Within r2SCAN, Mn2 Ru1 Sn1 in I-4m2 is found to have a mean Bader charge (Mn) of 0.49 e, a mean Bader charge (Ru) of -0.91 e and a mean Bader charge (Sn) of -0.08 e.
Bi1 Br6 Cs1 Cu1 in P1 was studied in r2SCAN+U+rVV10, where its mean Bader charge (Cs) equals 0.87 e, its mean Bader charge (Bi) equals 1.52 e, its mean Bader charge (Cu) equals 0.79 e and its mean Bader charge (Br) equals -0.53 e.
Within r2SCAN+rVV10, Ac2 I3 N1 in C2/m is found to have a mean Bader charge (Ac) of 1.99 e, a mean Bader charge (N) of -1.88 e and a mean Bader charge (I) of -0.70 e.
Within r2SCAN+U+rVV10, Cu3(SeO3)2Br2 in C2/m is found to have a mean Bader charge (Cu) of 1.20 e, a mean Bader charge (Se) of 2.05 e, a mean Bader charge (Br) of -0.54 e and a mean Bader charge (O) of -1.10 e.
Within r2SCAN, Ca2Mg(CO3)3 in P31c is found to have a mean Bader charge (Ca) of 1.67 e, a mean Bader charge (Mg) of 1.78 e, a mean Bader charge (C) of 2.37 e and a mean Bader charge (O) of -1.36 e.
Within r2SCAN+rVV10, Br9 C2 Er5 in P21/c is found to have a mean Bader charge (Er) of 1.87 e, a mean Bader charge (C) of -1.51 e and a mean Bader charge (Br) of -0.71 e.
Within r2SCAN, Hf1 K1 Li1 O3 in Cmcm is found to have a mean Bader charge (K) of 0.85 e, a mean Bader charge (Li) of 0.86 e, a mean Bader charge (Hf) of 2.64 e and a mean Bader charge (O) of -1.45 e.
Within r2SCAN, Sc2MgSi2 in P4/mbm is found to have a mean Bader charge (Sc) of 1.45 e, a mean Bader charge (Mg) of 1.21 e and a mean Bader charge (Si) of -2.05 e.
Ga1 Nb2 Rh5 in Pbam was studied in r2SCAN, where its mean Bader charge (Nb) equals 1.47 e, its mean Bader charge (Rh) equals -0.67 e and its mean Bader charge (Ga) equals 0.43 e.
Ag1 La2 Sb1 in P4/mmm was studied in r2SCAN+rVV10, where its mean Bader charge (La) equals 1.27 e, its mean Bader charge (Ag) equals -1.00 e and its mean Bader charge (Sb) equals -1.53 e.
Within r2SCAN, Ag3 Au1 Ba4 in Pmm2 is found to have a mean Bader charge (Ba) of 1.13 e, a mean Bader charge (Ag) of -1.06 e and a mean Bader charge (Au) of -1.34 e.
Within r2SCAN+rVV10, Fe1 Rb1 Se3 Zr1 in P21/m is found to have a mean Bader charge (Rb) of 0.81 e, a mean Bader charge (Fe) of 0.59 e, a mean Bader charge (Zr) of 1.91 e and a mean Bader charge (Se) of -1.10 e.